Computed values

Crystal	Space group	Case	Method	Remark	Result
indium zinc oxide (amorphous, 1 In per 5 Zn)	-	In atom (with a share of the trapped electrons; neighbours O at 2.19, 2.20, 2.23 and 2.28 Å; nearest metal Zn at 2.91 Å; 1.93 Å from the defect) at an O vacancy (charge 0; the missing O was bonded to 3 In; nearest metals In at 1.8 Å, In at 1.9 Å, In at 2.3 Å, Zn at 3.1 Å and Zn at 3.2 Å)	r2SCAN	such values missed their lab check, which had only other elements; a learned potential made the glass	¹¹⁵In C_Q 295 MHz; asymmetry parameter of the nuclear quadrupole interaction 0.15
aluminum nitride	-	carbon at the nitrogen position	HSE06	a charge may not be stable; the host's gap may be too narrow; not checked against measurements	transition level (3+/4+) above E<sub>v</sub> 0.18 eV; transition level (3+/4+) below E<sub>c</sub> 5.41 eV; transition level (+/3+) above E<sub>v</sub> 0.20 eV; transition level (+/3+) below E<sub>c</sub> 5.40 eV
Si/Ti-terminated TiSi(210) with one Ti atom 5.1 Å below the surface replaced by Al	-	axes b < c < a	BEEF-vdW on rescaled rev-vdW-DF2 geometries	the same calculation in rev-vdW-DF2 missed its lab check on pure metals	E<sub>sub</sub> (Al replacing Ti, solid Al and Ti as references) 2.69 eV
cubic ordered In<sub>0.75</sub>Al<sub>0.25</sub>As	No. 215	tantalum at the indium position, chemically ordered alloy	DD-RSH-CAM	-	zero-phonon line for hole capture in charge state 0 0.85 eV; relaxation energy for hole capture in charge state 0 0.10 eV; photoluminescence peak energy for radiative recombination of a valence-band hole with the defect in charge state 0 0.74 eV; full width at half maximum of the emission band at room temperature for hole capture at charge 0 0.17 eV
Ni_W point defect in suspended monolayer 2H-WSe<sub>2</sub>	-	-	HSE06	such values missed their lab check	donor level (0/+) above E<sub>v</sub> 0.21 eV; donor level (0/+) below E<sub>c</sub> 1.86 eV; (+1/0) transition level referenced to vacuum -5.26 eV; acceptor level (-/0) above E<sub>v</sub> 1.18 eV; acceptor level (-/0) below E<sub>c</sub> 0.90 eV; (0/-1) transition level referenced to vacuum -4.30 eV
amorphous In2O3	-	O atom (bonded to 3 In; 1.93 Å from the defect) at an O vacancy (charge +2; the missing O was bonded to 4 In; nearest metals In at 1.9 Å, In at 2.3 Å, In at 2.6 Å, In at 2.8 Å and In at 3.0 Å)	HSE06 on r²SCAN geometries	such values missed their lab check; a learned potential made the glass; the sign means little, as η is near 1	¹⁷O NMR quadrupolar coupling parameter C_Q 3.99 MHz
Al(CH<sub>3</sub>CH(CH<sub>2</sub>)CH<sub>3</sub>)Cl<sub>2</sub>* → Al(CH<sub>3</sub>CH(CH<sub>2</sub>)CH<sub>3</sub>)Cl* + Cl* on the Al/Ir-terminated IrAl(110) surface	-	-	RPBE//rev-vdW-DF2	the saddle has no imaginary mode on a rigid slab	E<sub>TS</sub> − E<sub>IS</sub>, with the adsorbed reactant as initial state 0.26 eV; TS energy vs. gas-phase reactant -0.51 eV
the gas-phase reaction Al(tBu)3 → Al(tBu)2 + tBu	-	-	a collision-limit estimate on CCSD(T)//PBE0-D3(BJ)	not checked against measurements	log10 of an upper bound on the high-pressure rate constant in s⁻¹ at 200 °C -9.8; log10 of an upper bound on the high-pressure rate constant in s⁻¹ at 300 °C -4.4; log10 of an upper bound on the high-pressure rate constant in s⁻¹ at 400 °C -0.7
3C-SiC (F-43m) containing 3.0×10²¹ cm⁻³ of substitutional Te_Si (6.25% of the Si sublattice)	-	periodic dopants in the neutral charge state, lattice vectors of the r2SCAN-relaxed undoped host, spin-orbit effects omitted	LAK on r²SCAN geometries	the same calculation in HSE06 missed its lab check; the Fermi level is uncertain	E<sub>F</sub> − E<sub>VBM</sub> 3.161 eV
single gas-phase pair of neutral Xe and Os atoms	-	zero of energy at infinitely separated atoms, lowest electronic state obtained	scalar-relativistic ωB97M-V	not checked against measurements	pair potential V(r) at r = 0.4 Å 8709.6 eV; pair potential V(r) at r = 0.45 Å 6048.5 eV; pair potential V(r) at r = 0.5 Å 4352.4 eV; pair potential V(r) at r = 0.6 Å 2421.3 eV; pair potential V(r) at r = 0.7 Å 1399.4 eV; pair potential V(r) at r = 0.8 Å 832.8 eV
the reaction CH3C(N)NC(CH2)O* → CH3C(N)NCCH2* + O* on Cu(111)	-	-	harmonic transition-state theory on optB88-vdW//rev-vdW-DF2	the same calculation in rev-vdW-DF2 missed its lab check on barriers	log10 of the forward rate coefficient in s⁻¹ at 200 °C -0.7; log10 of the forward rate coefficient in s⁻¹ at 300 °C 1.8; log10 of the forward rate coefficient in s⁻¹ at 400 °C 3.5; lg(k<sub>rev</sub>/s⁻¹) at 300 °C, site-normalised, unit coverages 10.0
aqueous equilibrium [VOCl(OH)(H2O)3]⁺ + Cl⁻ + H⁺ ⇌ [VOCl2(H2O)3]⁺ + H2O	-	-	DLPNO-CCSD(T)/CBS//B3LYP-D4 plus ωB97M-V/SMD solvation with no outer waters and a literature proton hydration energy	not checked against measurements, and ωB97M-V/SMD's mean absolute error on binding constants is 8.1 log units	log_10 K (25 °C) 1.0
gas-phase reaction [AlCl2(NH2)]2 → 2 AlCl2(NH2)	-	-	CCSD(T)//PBE0-D3(BJ)	not checked against measurements	enthalpy of dissociation at 298 K 276.6 kJ mol⁻¹
asymmetric 22.6° grain boundary (13 -11 3)/(7 13 -9) (Σ13) in fcc Ir	-	-	PBEsol + SOC + Landauer transport	the same calculation in r2SCAN missed its lab check	RA product 0.586 fΩ m²; mean electron reflection probability for incidence from the (13 -11 3) grain 53.1 %; mean electron reflection probability for incidence from the (7 13 -9) grain 52.1 %; conductance per area from the Landauer formula 0.8980 ×10¹⁵ S/m²
gallium zinc oxide (amorphous, 1 Ga per 5 Zn)	-	Zn atom (neighbours O at 1.97, 1.99, 2.02, 2.13 and 2.25 Å; nearest metal Zn at 2.94 Å; 4.89 Å from the defect) at interstitial H (charge 0; as H on metal; nearest metals Zn at 1.7 Å, Zn at 1.8 Å, Zn at 3.0 Å, Zn at 3.1 Å and Zn at 3.3 Å)	r2SCAN	a learned potential made the glass; the isotropic part lacks core polarization; this form is never the stable one in HSE06	isotropic part of the ⁶⁷Zn hyperfine interaction -7.1 MHz; principal value of A(⁶⁷Zn) with the smallest magnitude -4.3 MHz; principal ⁶⁷Zn HFCC (middle in magnitude) -8.1 MHz; principal value of A(⁶⁷Zn) with the largest magnitude -8.9 MHz
tetragonal titanium trialuminide	No. 139	iridium impurity atoms dissolved, Δμ<sub>i</sub> ≤ 0 and vacancy E<sub>f</sub> ≥ 0 as the only bounds on the rich limits, no limits from other compounds	optB86b-vdW on r²SCAN geometries	the same calculation in r2SCAN missed its lab check; this route is in doubt	Ti-rich equilibrium activation enthalpy of diffusion via V_Al, with its most stable site as the zero of energy 2.83 eV; Al-rich equilibrium activation enthalpy of diffusion via V_Al, with its most stable site as the zero of energy 4.47 eV
O_N–V_Ga complex at the 180° domain wall parallel to (10-10) in wz-GaN	-	zigzag IDB* wall, defect with q = -2 at (0.333, 0.667, 0) + (0.333, 0.667, -0.5) (non-polar parent cell, fractional), A<sub>wall</sub> = 99 Å² per defect, flat-wall switching path	HSE06 on r²SCAN+rVV10 geometries	not checked against measurements; the defect partly reverses its neighbours; uncorrected for its images' field, which can attract the wall	energy barrier for the domain wall to step through the defect in the easier direction 2.113 eV; barrier to the wall stepping through the defect in the less favorable direction 2.691 eV; overall migration barrier of the domain wall past the defect in the easier direction 3.724 eV; E<sub>a</sub> for domain-wall motion past the defect (overall, hard direction) 4.719 eV
•Si≡Si3 defect near the Al<sub>2</sub>O<sub>3</sub>/Si(001) interface	-	0.9 Å into the Si from interface 1, the upper (001) face of Si against Al2O3, total charge +1, reaction: Si-H + H in a bond of the channel → bare Si + H2	HISS	one path at one site in one model; an end point may not be fully relaxed; the path dips below its end; the same calculation in HSE06 missed its lab check	energy of the final state with respect to the bare neutral dangling bond, a free H<sub>2</sub> molecule and a hole at the silicon valence band maximum 0.15 eV
amorphous InGaZnO4 of low density (5.24 g/cm³)	-	O atom (bonded to 2 In, 1 Ga and 1 Zn at 1.88 to 2.32 Å), defect-free, quenched sample 3	r2SCAN	such values missed their lab check; a learned potential made the glass	¹⁷O NMR quadrupolar coupling parameter C_Q -3.14 MHz; asymmetry parameter of the nuclear quadrupole interaction 0.70
an adlayer of (CH3)3CN on Si-terminated TaSi2(10-12)	-	1.53 nm² cell	optB88-vdW//rev-vdW-DF2	not checked against measurements; the surface itself rearranges; may be far too high, as forms that rebuild the surface were set aside	Ē_f per adsorbate (θ = 4.6 nm⁻², zero of energy: CH<sub>4</sub>(g), NH<sub>3</sub>(g), H<sub>2</sub>(g)) 2.66 eV
the aqueous cleavage of the Si-N bond of Si(NH2)2F-NH2 (a cluster model of silicon nitride) by acid hydrolysis with H3O⁺	-	3 further explicit waters, etchant at 1 mol/L, associative path	r²SCAN-D4/SMD//B3LYP-D4	this method missed its lab check; the change with temperature is unreliable; ωB97M-V's Si-N barriers are far below those from measured etch rates	per-bond log10 TST rate (rate in s⁻¹) for 1 M etchant at T = 80 °C 6.6; per-bond log10 TST rate (rate in s⁻¹) for 1 M etchant at T = 160 °C 7.7
Ti at the coincidence interface of Mo(001) with TiN(001)	-	one solute atom per 0.79 nm², matched at 8:9 surface cells, rotated by 45°, TiN strained by -0.7% and -0.7%	r2SCAN	not checked against measurements; an idealized interface, with no sites tried inside the TiN	surface segregation energy, substitutional solute in bulk Mo to the Mo fracture surface, negative if bound -0.31 eV
Ruddlesden-Popper-type Sr<sub>3</sub>Ti<sub>2</sub>O<sub>7</sub> with barium substituting for 1 of the strontium atoms in 2 formula units	-	stress-free, space group Cmmm, the ideal Ruddlesden-Popper cell's axes a ≤ b, single domain at 0 K and fixed strain	r²SCAN+rVV10 with PBEsol's Born charges and ε∞	this method missed its lab check	lowest principal static dielectric constant 28.9; second-largest eigenvalue of the total (electronic + ionic) dielectric tensor 186; highest principal value of the static permittivity tensor 190
amorphous Al<sub>2</sub>O<sub>3</sub> with 7.2 OH per 100 Å² of surface	-	reaction O-H* + AlMe3 → O-AlMe2* + CH4 (AlMe3 = trimethylaluminium) at a full inhibitor layer of aniline (bound by aniline + OH* → C6H6N* + H2O; 4.5 per nm²), 1.11 nm² periodic slab model	HSE06-D3(BJ)//r²SCAN+rVV10	not checked against measurements; one patch of a glass that a learned potential made; the slab has a lower form	transition-state energy relative to the separated reactants 0.62 eV; activation barrier from the adsorbed state 1.13 eV; inhibitor-induced shift in transition-state energy (inhibited minus uninhibited surface, each at its best site) 2.06 eV; reaction energy from the separated reactants to the adsorbed products -0.65 eV; ΔE, separated reactants → separated products -2.25 eV